Calculated properties

At the DFT (PBEsol) level, ordered In0.4Ga0.4Al0.2P [Cm, no. 8] ((010) plane strained biaxially by -2%) shows a me* of 0.36 mₑ.
According to DFT (PBEsol), vacancy-ordered double perovskite cesium tin(IV) chloride (+0.8% [001] uniaxial strain) has a me* of 0.55 mₑ.
At the DFT (PBE) level, ordered GeS0.25Se0.25Te0.5 [C2/m, no. 12] (remark: doubtful: the gap is so narrow that the bands may be inverted) shows a me* of 0.11 mₑ.
According to DFT (LDA), a freestanding sheet of ordered Sn0.5Ge0.5Te (in-plane εxx = εyy = +4%) has a me* of 0.12 mₑ.
According to DFT (PBEsol), ScInSiGeO7 [P1, no. 1] ((001) plane strained biaxially by -1.2%) has a me* of 0.43 mₑ.
According to DFT (PBEsol), SrBi2Ta2O9 (SBT) [I4/mmm, no. 139] ((001) plane strained biaxially by -2%) has a me* of 0.40 mₑ.
At the DFT (r2SCAN) level, TaNb2BiO10 [Amm2, no. 38] (in the unit cell of TaNb2VO10) shows a me* of 1.04 mₑ.
At the DFT (PBEsol) level, ordered In0.2Ga0.4Al0.4As [Cm, no. 8] shows a me* of 0.04 mₑ.
At the DFT (LDA) level, a freestanding sheet of MgSnS2 (uniaxial strain εxx = +1%, x ∥ shortest lattice vector) shows a me* of 0.27 mₑ.
According to GLLB-SC, Ge2SiN4 [P2_1/m, no. 11] has a me* of 0.34 mₑ.
At the mBJ level, ordered LiTa0.5Nb0.5O3 [Fm-3m, no. 225] (at 10 GPa) (remark: doubtful) shows a me* of 0.52 mₑ.
According to RPBE, Ag3LiZn2S4 [Imm2] (at 5 GPa) (remark: doubtful: the gap is so narrow that the bands may be inverted) has a me* of 0.19 mₑ.
According to DFT (LDA), Ge8SSe7 [Cm] has a me* of 0.23 mₑ.
At the LDA+SOC level, ScInN2 [P4/mmm] (remark: doubtful) shows a me* of 0.12 mₑ.
According to vdW-DF, Li2InBiS4 [C2/m, no. 12] (remark: doubtful) has a me* of 0.73 mₑ.
At the DFT (PBEsol) level, Ga4InN5 [R-3m] shows a me* of 0.22 mₑ.